monoclinic Si2CGe(010) surface (space group No. 12), 3.5 Å film by MACE-MPA-0 (machine-learned potential) -> surface energy 0.53 J/m2
tetragonal IrRhGe4(100) surface (space group No. 141), 8.3 Å film by PET-MAD-S 1.6 (machine-learned potential) -> surface energy 1.05 J/m2
tetragonal ordered Sr0.5Ca0.5TiO3(100) surface (space group No. 121), 10.8 Å film by rigid-ion Morse (force field) -> surface energy 1.58 J/m2
tetragonal ScHfIr2(110) surface (space group No. 123), 8.8 Å film by HISS (remark: doubtful: it includes the strain energy of another functional's geometry) -> surface energy 2.27 J/m2
tetragonal In3Te(110) surface (space group No. 123), 8.3 Å film by r2SCAN meta-GGA -> surface energy 0.27 J/m2
orthorhombic MgPd2(001) surface (space group No. 62), 4.1 Å film by GGA-PBEsol -> surface energy 1.56 J/m2
cubic Cs2TiF6 (cesium hexafluorotitanate) (space group No. 225), (110)-oriented surface, 6.4 Å film by optB88-vdW (remark: doubtful: it includes the strain energy of another functional's geometry) -> surface energy 0.26 J/m2
rhombohedral Ca4Pt3(0001) surface (space group No. 166), 7.9 Å film by WC (remark: doubtful: it includes the strain energy of another functional's geometry) -> surface energy 0.57 J/m2